First-principles data

formula & method & remark & neutral-state formation energy with gaseous N2 as the reference phase [eV] \\
\hline
N adatom on free-standing monolayer GaSe & r²SCAN+rVV10 & the same atoms are lower as another defect; not checked against measurements & 3.59 \\